When a neutral W vacancy in WVS2Se2 (space group P3m1) (24-atom cell, from the pure elements) is calculated with PBE (remark: doubtful: it includes the strain energy of another functional's geometry), the E_f is 5.0 eV.

We ran revPBE on Al2YGe2 (space group P-3m1) and found that its density of electronic states g(E) within roughly 0.2 eV on either side of the Fermi level is 0.307 states/eV per atom.